{"compound": "Sc2RuNi", "space_group": "P4/mmm", "system": "Cu atom occupying a Ni lattice site, substituted fraction x = 1/8", "method": "r²SCAN", "N(E) within ~0.4 eV of E_F [states/eV per atom]": 0.431}
{"compound": "ordered W0.5Mo0.5S2", "space_group": "R3m", "system": "Al atom occupying a Mo lattice site (site 2 of 2), 16.7% Al substitution", "method": "HSE06+D3(BJ)", "calculated ε(lowest unoccupied) − ε(highest occupied) [eV]": 0.000}